First-principles data

gallium phosphide (GaP) (F-43m, #216), O interstitial at the P-core Lomer dislocation, Burgers vector 1/2⟨110⟩, line along ⟨110⟩, glide plane (001), core structure: 5/7 ring, one defect per 15.4 Å of line / HSE06 on r2SCAN geometries (remark: not checked against measurements; the crystal between the cell's cores is strongly sheared) / stable q (core site, EF − EV = Eg/2) 0.00 e / equilibrium charge state q in the bulk for EF = E_VBM + Eg/2 0.00 e / charge transition level ε(0/-2) at the dislocation core, relative to the bulk VBM 1.24 eV / charge transition level ε(0/-2) in the bulk, relative to the VBM 2.02 eV
gallium nitride (GaN), cobalt on the gallium site, lowest-energy structure taken separately for each charge / HSE (remark: not checked against measurements) / V_rel (q = +1, EF = VBM) -0.1 Å^3 / relaxation volume (charge state +1, electron reservoir at the CBM) 6.0 Å^3 / slope of defect formation energy vs. (001) biaxial tensile strain, charge state +1, Fermi level at VBM -24 meV/% / strain derivative of the defect formation energy under uniaxial tension along [100], charge state +1, Fermi level at the VBM -8 meV/%
amorphous multicomponent oxide with In, Ga and Zn cations in a mole ratio of 3:1:2, In atom (with a share of the trapped electrons; neighbours O at 2.14, 2.18, 2.22, 2.23 and 2.40 Å; nearest metal Ga at 3.06 Å; 1.94 Å from the defect) at an O vacancy (charge 0; the missing O was bonded to 2 In, 1 Ga and 1 Zn; nearest metals Ga at 1.5 Å, In at 1.9 Å, Zn at 2.0 Å, In at 2.6 Å and Ga at 3.0 Å) / HSE06 ΔSCF on r2SCAN geometries (remark: not checked against measurements; a learned potential made the glass) / In 3d binding energy relative to the average for indium in the defect-free film -0.57 eV
yttrium iridium germanide (Y2Ir3Ge5) (Ibam, #72), r2SCAN cell and atomic positions, with b > a > c / r2SCAN + Boltzmann transport with a constant mean free path (remark: this method missed its lab check; the bands' parts of the mean Hall coefficient nearly cancel, so unequal scattering could change even its sign) / apparent carrier concentration from the magnitude of the mean Hall coefficient at 295 K 1.64 ×10²² cm⁻³ / Hall mobility at 295 K divided by the mean free path in nm 1.26 cm² V⁻¹ s⁻¹
amorphous multicomponent oxide with In, Ga and Zn cations in a mole ratio of 3:2:1, Ga atom (neighbours O at 1.84, 1.85, 1.89 and 1.97 Å; nearest metal In at 3.15 Å; 7.52 Å from the defect) at an O vacancy (charge +1; the missing O was bonded to 1 In, 1 Ga and 1 Zn; nearest metals Zn at 2.1 Å, In at 2.4 Å, Ga at 2.4 Å, Ga at 2.6 Å and Zn at 3.2 Å) / HSE06 on r2SCAN geometries (remark: not checked against measurements; a learned potential made the glass; this method's Ga and In couplings were 30 to 70% too small in two measured radicals; the isotropic part lacks core polarization; this form is never the stable one in HSE06) / A_iso(⁶⁹Ga) 61.2 MHz / principal hyperfine parameter Aii(⁶⁹Ga), smallest by absolute value 57.6 MHz / intermediate-magnitude ⁶⁹Ga A-tensor principal component 57.8 MHz / principal ⁶⁹Ga hyperfine coupling constant of largest magnitude 68.1 MHz
defect-free O site near the all-amorphous interface of Al2O3 on InGaZn4O7, 0.4 Å into the amorphous Al2O3 from interface 2, total charge +1, reaction: O-H → H on another O, sought towards the channel's middle / r²SCAN (remark: one path at one site in one model; only H's modes are counted; not checked against measurements) / ZPE(TS) − ZPE(initial state), H isotope -0.149 eV / ΔE_ZPE‡ (forward, D) -0.105 eV / ZPE correction to the reverse activation energy (H) -0.143 eV / ΔZPE of the reverse barrier with deuterium -0.101 eV / reaction-energy shift from zero-point motion for ¹H -0.005 eV / ΔZPE of reaction for D -0.004 eV
free-standing ZrO2 slab (parent phase: tetragonal P42/nmc, orientation: (112), cation layers: 8), -3% biaxially strained bare slab, indexed to a 3.6 × 3.6 × 5.2 Å cell / r2SCAN+rVV10 (remark: not checked against measurements; it may have no barrier to the lower form; only metastable) / tensile surface stress along the 4.93 Å in-plane lattice vector (compression negative) -1.18 N/m / τ⊥ (surface stress normal to the 4.93 Å cell edge, tension positive) 8.32 N/m / shear surface stress along the 4.93 Å cell edge (absolute value) 0.16 N/m
Al substituting for Rh at the Σ3 (111)[1-10] symmetric tilt grain boundary in CsCl-type RhAl, one antisite atom per 0.61 nm² / r²SCAN (remark: not checked against measurements; the antisite atom relaxes over 1 Å off that site) / min E_seg vs. substitutional solute in bulk RhAl (E_seg < 0: segregation favored) -1.80 eV
molybdenite (MoS2) (P63/mmc, #194), vanadium on the molybdenum site / HSE (remark: this method missed its lab check on levels) / zero-phonon transition energy for electron capture by the q = 0 defect 1.28 eV / Franck-Condon shift dFC for capture of an electron by a center of charge 0 0.01 eV / emission peak energy for radiative electron capture in charge state 0 1.27 eV / emission linewidth at 300 K for electron capture by the 0 charge state 0.05 eV
amorphous Si3N4 with 4.3 NH2 and 4.3 NH per nm², dimethylbis(methylcyclopentadienyl)hafnium adsorbed on a full inhibitor layer of acetylacetone (enol) (bound by Hacac + NH2* → C5H7O2* + NH3; 3.4 per nm²), less one molecule per cell,, 1.16 nm² cell / rev-vdW-DF2//r2SCAN+rVV10 (remark: not checked against measurements; one patch of a glass that a learned potential made; the slab has a lower form) / adsorption energy for molecular (undissociated) adsorption, negative if favorable -0.81 eV
bare Mo(110), Si atom (in ClSi; bonded to Cl, and to 4 Mo of the surface; one of 2 alike) of reacted Si2Cl6 (split into 2 × ClSi (on Mo) and 4 × Cl (on Mo)), coverage 0.89 per nm² / r2SCAN ΔSCF on r2SCAN+rVV10 geometries (remark: not checked against measurements; other products may be lower) / Si 2p3/2 binding energy shift with respect to Si bound to 3 Cl and another Si in gaseous Si2Cl6 (adsorbate-free surface's work function added) -5.15 eV / initial-state Si 2p3/2 CLS vs Si bonded to 3 Cl and Si in Si2Cl6(g), with the adsorbate-free surface work function Φ added -2.05 eV / final-state effect on the silicon 2p3/2 core-level shift from silicon bonded to 3 Cl and another Si in an isolated Si2Cl6 molecule after vacuum-level alignment with the adsorbate-free surface's work function -3.10 eV
gas-phase dissociative electron attachment e⁻ + SiF(OEt) → Si(OEt) + F⁻ / B2GP-PLYP-D3(BJ)//ωB97X-D3(BJ) (remark: not checked against measurements) / thermochemical threshold at 0 K 3.09 eV
polar orthorhombic HfO2 (Pca21, #29), silver interstitial migration, path: the lowest for long-range travel along one line, charge 0 / HSE (remark: a rival form or path lies close; the supercell may bias an open shell's anisotropy; not checked against measurements) / lowest principal component of the activation elastic dipole tensor, transition state minus the orientation average of the ground state (positive if the crystal expands) -4.3 eV / intermediate principal value of the saddle-point elastic dipole tensor relative to the orientation-averaged ground state (positive = expansive) 7.9 eV / largest principal value of the saddle-point elastic dipole tensor relative to the orientationally averaged ground-state dipole tensor (positive for lattice expansion) 8.7 eV
polar orthorhombic (Pca21) HfO2 with Ba on 3.12% of the cation sites and compensating vacancies on 1.56% of the O sites, (111) film at +2% biaxial strain, one quasi-random Hf31BaO63 cell, uniform polarization reversal through the tetragonal structure / GGA-PBEsol (remark: the same calculation in r2SCAN+rVV10 missed its lab check; the tetragonal structure is no minimum here, so the path may pass by others; real films switch at far lower fields) / intrinsic Ec from the steepest slope of the path (forward) 14.2 MV/cm / theoretical intrinsic coercivity from the steepest slope of the polarization-reversal path, backward 7.0 MV/cm
MoH(NH2)Cp2 adsorbed on Mo/N-terminated β-Mo2N(001) / RPBE//rev-vdW-DF2 (remark: the same calculation in rev-vdW-DF2 missed its lab check; some starts fell apart, so it may be short-lived) / formation energy relative to Mo(s), CH4(g), NH3(g) and H2(g) 11.95 eV
gaseous MoMe(CO)3, name: tricarbonyl(methyl)molybdenum / binary-encounter-Bethe (BEB) theory on Hartree-Fock orbitals with an ωB97M-V threshold (remark: not checked against measurements; Hartree-Fock's electronic state may differ from DFT's) / peak total electron-impact ionisation cross-section 15.6 Å² / electron energy at the peak of the ionisation cross section 84 eV